Computed values

Within r2SCAN, BiCdCl6K in P312, trigonal (remark: doubtful) is found to have an orientationally averaged effective hole mass (harmonic average) of 5.794 m₀.
Within LDA, CaAuB in P-6m2 is found to have a ΔEf of -0.2 eV atom⁻¹.
FeNi6Sb in Cmmm, orthorhombic was studied in HSE06 (remark: doubtful), where its average volume per atom equals 12 Å3/atom.
Mg2SSe in P-4m2, tetragonal (SL with (m, n) = (1, 1)) was studied in PET-OMat-S (machine-learned potential), where its average volume per atom equals 25 Å3/atom.